First-principles data

GGA-PBEsol run on Sc2N in I41/amd finished: density of states within about 0.2 eV of the Fermi energy = 0.982 states/eV per atom, Hill-averaged shear modulus GH = 79.30 GPa, E_Hill = 194.7 GPa, second-order elastic constant C11 = 238.3 GPa, second-order elastic constant C12 = 66.23 GPa, second-order elastic constant C13 = 77.05 GPa
HSE12 run on SrSn2Ge2 in P-3m1 finished: density of states within about 0.2 eV of the Fermi energy = 0.207 states/eV per atom
HSE run on Au2Al in Fm-3m finished: density of states within about 0.2 eV of the Fermi energy = 0.294 states/eV per atom, mean carrier speed at the Fermi energy = 15.00 10⁵ m/s
LAK run on CaIn3Zn in I4mm finished: density of states within about 0.2 eV of the Fermi energy = 0.197 states/eV per atom
LAK run on WPt3In2 in P4/mmm, on the lattice of WNi3In2 finished: density of states within about 0.2 eV of the Fermi energy = 0.470 states/eV per atom
r²SCAN run on CuRh2Zn in I-4m2, on the lattice of IrRh2Zn finished: density of states within about 0.2 eV of the Fermi energy = 0.712 states/eV per atom, mean carrier speed at the Fermi energy = 2.608 10⁵ m/s, spin polarization near the Fermi level = -25.75 %, highest spin magnetic moment among all atomic sites = 0.577 Bohr magnetons, ħω_p,c = 2.896 eV, product of resistivity and electron mean free path, averaged over directions = 15.78 10⁻¹⁶ Ω m²
DFT-LDA run on WVGe2Si2 in Amm2 finished: density of states within about 0.2 eV of the Fermi energy = 0.352 states/eV per atom
mBEEF run on Zr2PtPdAl2 in P-6m2, on the lattice of Zr2PtPdGa2 finished: density of states within about 0.2 eV of the Fermi energy = 0.644 states/eV per atom